Computed values

| formula | space group | method | remark | result |
|---|---|---|---|---|
| KTi₆O₄N₄ | #11 | r2SCAN | - | energy above competing phases 4 meV/atom; states at Fermi level 0.40 per eV per atom |
| ordered GeSe₀.₈₇₅S₀.₁₂₅ | #9 | HSE06 | - | calculated least direct gap 1.22 eV |
| (0 0 1) Ti₂Al₃ surface | #12 | the study of adsorption in HSE06+D4 (starting from r2SCAN's structures) | - | adsorption energy of H by HSE06+D4 -0.32 eV; adsorption energy of N by HSE06+D4 -1.36 eV; adsorption energy of H less that of N by HSE06+D4 1.04 eV |
| PrNiGe₃ | #65 | r2SCAN | - | shear modulus 71 GPa; Young's modulus 173 GPa |
| CsCu₅AuP₂ | #156 | r2SCAN | - | calculated band gap 0.00 eV |
| (2 0 1) ScTi₃N₄ surface | #65 | r2SCAN | on (201), O next to Sc, H to N and Sc | barrier to splitting adsorbed H2O in r2SCAN 0.21 eV; transition-state energy for splitting H2O in r2SCAN -0.49 eV |
| SrZrTeO₆ | #149 | HSE06 | - | calculated band gap 4.55 eV |
| Mg2Ti3Pd19Au4 | C2/m | r2SCAN | - | energy of formation -0.47 eV per atom |
| (1 1 2) AlSi₂As surface | #122 | r2SCAN | - | surface energy 0.90 J/m² |
| TaNb₂Re₃ | #6 | r2SCAN | - | density 15.56 g/cm³; energy above competing phases 188 meV/atom; cohesive energy 7.46 eV/atom; states at Fermi level 0.61 per eV per atom |
| BaMgO₂ | #152 | HSE06 | - | complexity factor of the electrons in HSE06 1; electron mass in HSE06, in the lightest direction 0.43 mₑ; electron mass in HSE06, in the heaviest direction 0.46 mₑ; least vertical distance from the electrons' band to the next, near its edge, in HSE06 0.99 eV; assured complexity factor of the electrons in HSE06 1; assured density-of-states mass of the electrons in HSE06 0.44 mₑ |
| (3 3 1) Ti₂WAl surface | #225 | r2SCAN | - | surface energy 2.53 J/m² |
| LiNbSeS | R3m | r2SCAN+rVV10 | - | energy of formation -1.37 eV per atom |
| Mg₈Mo₁₆O₃₁N | #8 | r2SCAN+U | - | magnetisation 0.09 T |
| (1 3 0) Co₂HfGe surface | #63 | r2SCAN | - | surface energy 2.14 J/m² |
| KNiAlH₆ | #74 | HSE06 | - | calculated least direct gap 2.56 eV |
| Ag₂CuPO₄ | #1 | r2SCAN | - | energy of formation -1.25 eV per atom |
| LaZn3As3 | P-3m1 | r2SCAN | - | energy of formation -0.68 eV per atom |
| Gd₂Sn₂O₇ | #227 | r2SCAN | - | energy of formation -2.80 eV per atom |
| Ni8Si8HTe8 | R3m | r2SCAN | - | net moment 0.00 μB per atom |
| SrY₂Ga₂O₅S₂ | #139 | DD-RSH-CAM with spin-orbit coupling | - | calculated band gap 3.98 eV |
| Fe₈SiO₃(PO₄)(P₂O₇)₃ | #1 | r2SCAN+U | - | shear modulus 56 GPa; Young's modulus 145 GPa |
| Pr₃IrTe₂ | #12 | r2SCAN | - | bulk modulus 62 GPa |
| (0001) WBSe₃ surface | #164 | r2SCAN+rVV10 | - | ionization potential 5.05 eV |